crystal & symmetry & functional & remark & energy of mixing from La3AgO6 and La3AuO6 in the P2/m structure [meV/atom] \\
\hline
La$_{6}$AgAuO$_{12}$ & #12 & WC & doubtful: it includes the strain energy of another functional's geometry & -0.046 \\